Computed values

Calculations on LiIrNiGa (F-43m, No. 216) with HSE06 yield a density of states within about 0.4 eV of the Fermi level of 0.255 states/eV per atom.
Calculations on La2FeRuAl6 (P4/mmm) (1 + 1 superlattice) with revTPSS yield a density of states within about 0.4 eV of the Fermi level of 0.346 states/eV per atom.
Calculations on Ni2BiSb (Amm2, No. 38) with PBEsol yield a density of states within about 0.4 eV of the Fermi level of 0.571 states/eV per atom.
Calculations on MgCo2Zn3SnSi (P3m1, No. 156) (m/n superlattice, m = 2, n = 2) with r2SCAN yield a density of states within about 0.4 eV of the Fermi level of 0.376 states/eV per atom.
Calculations on IrRh2Ga3 (P4/mmm, No. 123) with HSE06 yield a density of states within about 0.4 eV of the Fermi level of 0.287 states/eV per atom.
With r2SCAN, we obtain for IrAl5 (P4/mmm, No. 123) a density of states within about 0.4 eV of the Fermi level of 0.311 states/eV per atom.
With WC, we obtain for TaAu4Ag (P4/mmm, No. 123) a density of states within about 0.4 eV of the Fermi level of 0.442 states/eV per atom.
Experiment gives MnCo2Si (Fm-3m) an ordered moment of 3.6 μB (L21, for Mn). Experiment gives MnCo2Si (phase not stated) a magnetic anisotropy constant of 0.009 MJ/m³ (cubic anisotropy, magnitude only, in-plane easy axis [110], (001) epitaxial annealed film, Brillouin light scattering). With PBEsol, we obtain for Heusler MnCo2Si (Fm-3m, No. 225) a density of states within about 0.4 eV of the Fermi level of 0.386 states/eV per atom, a spin polarisation near the Fermi level of 58.99 %, a largest spin moment on one atom of 2.936 μB, a magnetocrystalline anisotropy (positive for an easy axis) of 0.000 meV/atom, a magnetocrystalline anisotropy per volume (positive for an easy axis) of 0.000 MJ/m³ and an orbital moment of the most magnetic element of 0.013 μB.
Calculations on Ti2Pd3Pt3 (R-3m, No. 166) (m/n superlattice, m = 1, n = 1) with HSE06 (remark: doubtful: the average over energy may be far from the value at the Fermi level itself, and can even change the other way) yield a density of states within about 0.4 eV of the Fermi level of 0.402 states/eV per atom.
With r2SCAN, we obtain for LuScNi2Al4 (C2/m, No. 12) (m/n superlattice, m = 2, n = 2) a density of states within about 0.4 eV of the Fermi level of 0.401 states/eV per atom.
With r2SCAN, we obtain for HfRh2P2 (P-3m1) a density of states within about 0.4 eV of the Fermi level of 0.468 states/eV per atom.
Calculations on MnCo2Al4 (P4/mmm, No. 123) with PBEsol (remark: not the ground state) yield a density of states within about 0.4 eV of the Fermi level of 0.644 states/eV per atom, a spin polarisation near the Fermi level of -36.18 %, a largest spin moment on one atom of 1.558 μB, a magnetocrystalline anisotropy (positive for an easy axis) of 0.023 meV/atom, a magnetocrystalline anisotropy per volume (positive for an easy axis) of 0.283 MJ/m³ and an orbital moment of the most magnetic element of 0.036 μB.